1. 4H-silicon carbide, Be<sub>Si</sub>–F<sub>C</sub> pair, 4H polytype, charge 0, spin 1/2, on the hexagonal site of Si and the quasi-cubic site of C, about C1 symmetry, nucleus: Si with 4 C at 1.88 to 1.89 Å, 2.91 Å from the atom with the most spin: DFT-HSE06 (remark: this charge is never the stable one; the isotropic part lacks core polarization) isotropic part of the ²⁹Si hyperfine tensor -35.0 MHz, axial spin-dipolar term b of the ²⁹Si A-tensor (A∥ = a<sub>iso</sub> + 2b) -2.06 MHz
2. sinoite (disilicon dinitride oxide), Co<sub>Si</sub> defect, charge -2, spin 3/2, about C1 symmetry, nucleus: Si with 1 O at 1.64 Å and 3 N at 1.64 to 1.74 Å, 2.98 Å from the atom with the most spin: PBEsol on HSE06 geometries (remark: the isotropic part lacks core polarization) isotropic part of the ²⁹Si hyperfine tensor -1.59 MHz, axial spin-dipolar term b of the ²⁹Si A-tensor (A∥ = a<sub>iso</sub> + 2b) -0.46 MHz
3. c-silicon, Bi<sub>Si</sub>–N<sub>i</sub> pair, charge +1, spin 1/2, about Cs symmetry, nucleus: Si with 4 Si at 2.34 to 2.36 Å, 3.73 Å from the atom with the most spin, mean of 2 alike: r2SCAN on HSE06 geometries (remark: sensitive to the k-mesh; the isotropic part lacks core polarization) isotropic part of the ²⁹Si hyperfine tensor -22.3 MHz, axial spin-dipolar term b of the ²⁹Si A-tensor (A∥ = a<sub>iso</sub> + 2b) -3.39 MHz
4. HfSiO4 (I41/amd), Si on Hf's site next to Si on Hf's site, charge +3, spin 3/2, about C1 symmetry, nucleus: Si with 4 O at 1.60 to 1.71 Å, part of the defect, 7.06 Å from the atom with the most spin: DD-PBE0 on HSE06 geometries (remark: the isotropic part lacks core polarization) isotropic part of the ²⁹Si hyperfine tensor 0.13 MHz, axial spin-dipolar term b of the ²⁹Si A-tensor (A∥ = a<sub>iso</sub> + 2b) -0.08 MHz
5. beta-Si3N4 (P63/m), Hf on Si's site next to Hf on Si's site, charge -1, spin 1/2, about C1 symmetry, nucleus: Si with 4 N at 1.68 to 1.74 Å, 3.24 Å from the atom with the most spin: r2SCAN on HSE06 geometries (remark: the isotropic part lacks core polarization) isotropic part of the ²⁹Si hyperfine tensor -6.93 MHz, axial spin-dipolar term b of the ²⁹Si A-tensor (A∥ = a<sub>iso</sub> + 2b) -0.57 MHz
6. corundum (alumina), Si<sub>Al</sub>–Zn<sub>Al</sub> pair, charge +1, spin 1/2, about C1 symmetry, nucleus: Si with 6 O at 1.73 to 1.88 Å, part of the defect, 3.23 Å from the atom with the most spin: DFT-HSE06 (remark: the isotropic part lacks core polarization) isotropic part of the ²⁹Si hyperfine tensor 1.41 MHz, axial spin-dipolar term b of the ²⁹Si A-tensor (A∥ = a<sub>iso</sub> + 2b) -0.18 MHz
7. wurtzite aluminum nitride (P6<sub>3</sub>mc), Si<sub>Al</sub>–Ti<sub>Al</sub> pair, charge -1, spin 3/2, about C1 symmetry, nucleus: Si with 4 N at 1.68 to 1.79 Å, part of the defect, 3.21 Å from the atom with the most spin: r2SCAN on HSE06 geometries (remark: the isotropic part lacks core polarization) isotropic part of the ²⁹Si hyperfine tensor -34.0 MHz, axial spin-dipolar term b of the ²⁹Si A-tensor (A∥ = a<sub>iso</sub> + 2b) -0.78 MHz
8. alpha-quartz SiO2 (P3221), Mg on Si's site next to interstitial Li, charge 0, spin 1/2, about C1 symmetry, nucleus: Si with 4 O at 1.60 to 1.63 Å, 3.73 Å from the atom with the most spin: PBEsol on HSE06 geometries (remark: the isotropic part lacks core polarization) isotropic part of the ²⁹Si hyperfine tensor 3.33 MHz, axial spin-dipolar term b of the ²⁹Si A-tensor (A∥ = a<sub>iso</sub> + 2b) -0.31 MHz
9. zinc-blende SiGe, Mn<sub>i</sub> defect, an ordered alloy, charge +1, spin 2, about C3v symmetry, nucleus: Si with 1 Mn at 2.40 Å and 4 Ge at 2.40 to 2.47 Å, 2.4 Å from the atom with the most spin: DD-PBE0 on HSE06 geometries (remark: the isotropic part lacks core polarization) isotropic part of the ²⁹Si hyperfine tensor 15.6 MHz, axial spin-dipolar term b of the ²⁹Si A-tensor (A∥ = a<sub>iso</sub> + 2b) 1.20 MHz